| crystal | system | theory | remark | most stable defect charge state at the valence-band edge of 4H-SiC [e] | equilibrium defect charge with E<sub>F</sub> aligned to the bottom of the conduction band of 4H-SiC [e] |
|---|---|---|---|---|---|
| near-interfacial C_i defect in the SiO<sub>2</sub>-on-4H-SiC(1-100) structure | at a depth of 5.1 Å in amorphous SiO<sub>2</sub> from interface 2, first shell of 1 O + 1 Si for defect charge +2 and 1 O + 2 Si for -2 | r²SCAN | one site in one model; shallow levels aren't counted; includes a wider rearrangement of the stack; the defect moves or rebonds away from this site | 2 | 0.00 |